Computed values

r²SCAN run on CdSeTeZn [Pm], bismuth at the tellurium position (next to 1 Cd and 3 Zn), 1 out of 8 finished: ΔE_sub = 2.28 eV
HSE06 run on Ag2I4Zn [Pmn2_1], lithium at the zinc position, 1 out of 4 (remark: doubtful: it includes the strain energy of another functional's geometry) finished: ΔE_sub = 0.51 eV
HSE06 run on ilmenite CdO3Sn [R-3], fluorine at the oxygen position, 1 out of 24 (remark: doubtful: it includes the strain energy of another functional's geometry) finished: ΔE_sub = -0.14 eV
MACE-MPA-0 (machine-learned potential) run on HgPb3Sn2Te6 [Pm], arsenic at the tellurium position (next to 5 Pb and 1 Sn), 1 out of 12 finished: ΔE_sub = 0.99 eV
PBEsol run on Ag8Pt [I4/mmm], palladium at the silver position (next to 10 Ag and 2 Pt), 1 out of 24 finished: ΔE_sub = -0.13 eV
HSE06 run on As3Ga4P [Pm], selenium at the arsenic position (site 5 of 6), 1 out of 12 (remark: doubtful: it includes the strain energy of another functional's geometry) finished: ΔE_sub = 0.81 eV
r²SCAN+SOC run on Sr2MgRh4As3 [C222], Sn substituting for As (4-fold site), 1 in 9 (remark: doubtful: it includes the strain energy of another functional's geometry) finished: ΔE_sub = 0.16 eV
LDA run on hcp Ag [P6_3/mmc], substitutional molybdenum impurity, 1 out of 36 (remark: doubtful: it includes the strain energy of another functional's geometry) finished: ΔE_sub = 2.85 eV
PET-OMAD-S (machine-learned potential) run on Cu3Au-type Pt3Sn, titanium at the tin position, 1 out of 8 finished: ΔE_sub = -1.95 eV
HSE06+D3(BJ) run on ZrMo2VS8 [Pmm2], Cl substituting for S (next to 2 Mo and 1 V), 1 in 16 (remark: doubtful: it includes the strain energy of another functional's geometry) finished: ΔE_sub = -0.32 eV
HSE06 run on Al3La2SiZn4 [C222], gallium at the zinc position (site 2 of 3), 1 out of 12 finished: ΔE_sub = -0.31 eV
PBEsol run on Sb4Te3 [R-3m], nickel at the antimony position (3-fold site), 1 out of 16 finished: ΔE_sub = 1.06 eV
r²SCAN+rVV10 run on CN2Zn [C2], selenium at the nitrogen position, 1 out of 16 finished: ΔE_sub = 2.62 eV
HSE06 run on NiAs-type AlAs, mercury at the aluminum position, 1 out of 18 (remark: doubtful: it includes the strain energy of another functional's geometry) finished: ΔE_sub = 2.02 eV
optB86b-vdW run on IrGaAl4 [Fddd], Ru substituting for Ir, 1 in 4 (remark: doubtful: it includes the strain energy of another functional's geometry) finished: ΔE_sub = 1.20 eV
HSE06 run on SiN2 [Pa-3], Cd substituting for Si, 1 in 16 (remark: doubtful) finished: ΔE_sub = 9.23 eV